## BInP<sub>2</sub> (11-20) in P3m1, 9.0 Å thick
r²SCAN+SOC results
remark: doubtful: it includes the strain energy of another functional's geometry
surface energy: -0.12 J/m^2

## CuRhSnTi (110) in F-43m, 8.8 Å thick
PET-OMat-S (machine-learned potential) results
surface energy: 1.25 J/m^2

## CrB-type YGe in Cmcm, (110) surface, 15.8 Å film
DFT (r2SCAN) results
surface energy: 1.63 J/m^2

## ZrNiSi in P4/nmm, (001) surface, 12.7 Å film
PET-OMat-S (machine-learned potential) results
surface energy: 1.46 J/m^2

## BaLa2Zn3 in P4/mmm, (110) surface, 10.7 Å film
optPBE-vdW results
remark: doubtful: it includes the strain energy of another functional's geometry
surface energy: 0.72 J/m^2

## As<sub>2</sub>AuHf<sub>6</sub> (10-10) in P-62m, 6.4 Å thick
hybrid DFT (HSE06) results
remark: doubtful: it includes the strain energy of another functional's geometry
surface energy: 1.77 J/m^2

## Cd<sub>2</sub>S<sub>2</sub>TeZn (11-20) in P3m1, 4.1 Å thick
DFT (LDA) results
remark: doubtful: it includes the strain energy of another functional's geometry
surface energy: 0.37 J/m^2

## NaRhS<sub>2</sub> (11-20) in P-3m1, 9.0 Å thick
rSCAN results
remark: doubtful: it includes the strain energy of another functional's geometry
surface energy: 1.11 J/m^2